DFT (PBEsol) predicts that Ga3Al3Sb2PAs3 (Cm) has a ρ_calc of 4.517 g/cm^3, an average nearest-neighbor distance of 2.449 Å, an a of 7.078 Å, a unit cell dimension b of 12.27 Å, a c of 7.081 Å and a β (conventional cell) of 109.3 deg.

DFT (r2SCAN) gives a phosphorus atom occupying an oxygen lattice site (P_O) (site 1 of 6) in Y4Zr3O12 (P-1, no. 2) (1-in-24 replacement) a net μ_spin per cell of 1 Bohr magnetons and a maximum local spin moment of 0.428 Bohr magnetons.